Crystal & Case & Functional & Remark & Result \\
\hline
acac adsorbed on Co/Si-terminated CoSi(100) precovered with 15.4 Si per nm² & 1.56 nm² cell, acac: acetylacetonate & rev-vdW-DF2 & this method missed its lab check on clean surfaces; the surface itself rearranges; an adsorbed state may be short-lived; the layer is metastable; the clean surface's cell may differ in width & weakening of adsorption relative to the clean surface (positive if weaker) 0.24 eV \\
SiClF adsorbed on Ni/Si-terminated NiSi(111) & - & r2SCAN+rVV10//rev-vdW-DF2 & the same calculation in rev-vdW-DF2 missed its lab check; some starts fell apart, so it may be short-lived & formation energy w.r.t. HF(g) + SiH$_4$(g) + HCl(g) + H$_2$(g) -3.05 eV \\
gas-phase reaction CoH(PF3)4 → CoH(PF3)3 + PF3 & - & a collision-limit estimate on ωB97M-V//PBE0-D3(BJ) with Lindemann falloff & not checked against measurements & log10 of an upper bound on the rate constant in s⁻¹ at 300 °C, in 100 Pa of N$_2$ 3.6 \\
4H-SiC & carbon–silicon divacancy, 4H polytype, charge -3, spin 1/2, on the hexagonal site of C and the quasi-cubic site of Si, about Cs symmetry, nucleus: Si with 4 C at 1.87 to 1.90 Å, 6.2 Å from the atom with the most spin, mean of 2 alike & HSE06 & the isotropic part lacks core polarization & ²⁹Si Fermi contact term -16.9 MHz; ²⁹Si anisotropic hyperfine parameter b (with A∥ = a + 2b) -1.23 MHz \\